Nb-W-Mo compound NbW2Mo4 (I4mm), (100) surface plane, 6.3 Å film by HSE06 (remark: doubtful: it includes the strain energy of another functional's geometry) => specific surface energy 3.8 J/m2
Cu2NiO3 (copper nickel oxide) (Pmmn), (100) surface plane, 7.9 Å film by MACE-MPA-0 (machine-learned potential) (remark: not the ground state) => specific surface energy 0.9 J/m2
Ru-Fe-Ir compound RuFeIr4 (Pmmm), (110) surface plane, 4.4 Å film by MACE-MPA-0 (machine-learned potential) => specific surface energy 2.4 J/m2
zircon-type CrYO4, (110) surface plane, 5.0 Å film by r2SCAN => specific surface energy 0.8 J/m2
Ni-Cu-Al compound NiCuAl3 (R3m), (11-20) surface plane, 5.5 Å film by r2SCAN+rVV10 => specific surface energy 1.6 J/m2
Y4Ga2N (yttrium gallium nitride) (I4/mmm), (001) surface plane, 7.4 Å film by HSE06 (remark: doubtful: it includes the strain energy of another functional's geometry) => specific surface energy 0.8 J/m2
Ti4CO5 (C2/m), (100) surface plane, 18.3 Å film by OFR2 (remark: doubtful: it includes the strain energy of another functional's geometry) => specific surface energy 0.8 J/m2
Ti-Ta-Ru-Cu compound Ti2Ta2Ru3Cu (R3m), (11-20) surface plane, 10.9 Å film by PBEsol => specific surface energy 2.3 J/m2
Mg5Sb (magnesium antimonide) (Cmmm), (100) surface plane, 8.9 Å film by PBEsol+D3(BJ) (remark: doubtful: it includes the strain energy of another functional's geometry) => specific surface energy 1.0 J/m2
LaRhAsF (P4/nmm), (101) surface, 3.6 Å film by PBEsol => specific surface energy 1.0 J/m2
AuAg (Pmma), (100) surface, 11.9 Å film by MACE-MPA-0 (machine-learned potential) => specific surface energy 0.6 J/m2
IrCu3 (P4/nmm), (100) surface, 4.0 Å film by PBEsol => specific surface energy 2.3 J/m2